Computed values

* Fm-3m DyH2(111) on Fm-3m Al(111): r2SCAN+rVV10 work of separation 1.54 J/m², shortest distance across 2.09 Å, contact potential -1.18 eV
* CoSi2(110) on a GdGaO3(100) substrate: r2SCAN+rVV10 (remark: this method failed a lab check: work of separation) work of separation 1.83 J/m²